When Y$_{2}$TaNbO$_{8}$ (space group P2/c, monoclinic) (2 + 2 superlattice) is calculated with DFT-r2SCAN, the mean distance from Nb to its 4 nearest neighbours is 1.891 Å and the mean distance from Ta to its 4 nearest neighbours is 1.903 Å.
We ran DFT-r2SCAN on Ti2TaNbC3 (space group Cm) (1 + 1 superlattice) and found that its mean distance from Nb to its 4 nearest neighbours is 2.175 Å and its mean distance from Ta to its 4 nearest neighbours is 2.163 Å.